With r²SCAN+rVV10, we obtain for a single Cu adatom on bare C54-TiSi2(001) (surface reactions not excluded) (remark: this method missed its lab check; may include a change of the surface itself; it reacts with the surface, and a lower structure may well be missing; the thin slab distorts; the surface is metastable, as it has a lower form) an E_bind vs. free atom (> 0 if bound) of 5.06 eV.